Simulation summary

Compound & Symmetry & Theory & Main peak of electron energy loss by TDDFT [eV] \\
\hline
Hf3SnC & Cmcm & time-dependent r²SCAN & 18.1 \\